Computed values

Formula & Symmetry & Case & Functional & Remark & Result & experiment \\
\hline
ordered In0.5Ga0.5N & P3m1 & - & r²SCAN & - & volume 13 A^3/atom & - \\
GeYSbTe4 & - & sheet & PBEsol & doubtful & conduction band minimum below the vacuum level 3.8 eV & - \\
rock-salt RbH & Fm-3m & +1.5% biaxial strain in the (001) plane, other dimensions held & PBEsol & - & average distance from each atom to its closest neighbor 2.955 Å; minimum first-shell coordination distance d_min of H 2.955 Å; longest H–X distance (X = first-shell neighbor) 3.000 Å & - \\
AlB3N4 & Pmm2 & at 2 GPa & PBE+D3(BJ) & - & electron effective mass m* 0.74 m_0 & - \\
ZrHfCN & R3m & - & RPBE & - & computed band gap 0.0 eV & - \\
sodium lithium tantalum oxide (NaLiTa2O6) & R3 & - & HSE06@PBE & - & computed band gap 5.2 eV & - \\
Mo-Re compound MoRe & Pm-3m & at 16 GPa & revPBE+SOC & - & computed band gap 0.0 eV & MoRe (phase not stated) at ambient pressure: band gap = 0 eV (a metal, no gap) \\
Sn3S5Se & P3m1 & - & PBE+D3(BJ) & - & heat of formation -0.5 eV atom⁻¹ & - \\
strontium aluminum hafnium oxide (SrAl2HfO6) & P4/mmm & - & PBE & doubtful & hole effective mass (harmonic mean over directions) 0.842 m_0 & - \\
lead ruthenium tantalum oxide (Pb2RuTaO6) & Pmm2 & - & MACE-MPA-0 (machine-learned potential) & - & heat of formation -1.8 eV atom⁻¹ & - \\
Zn2HfTiO6 & C2/m & - & PBE & - & average Hf-site bond length (6 nearest neighbors) 2.095 Å & - \\
tantalum chloride (Ta2Cl) & C2/m & - & PBE & - & density of states within about 0.2 eV of the Fermi energy 0.666 states/eV per atom; average Fermi velocity 4.074 10⁵ m/s & - \\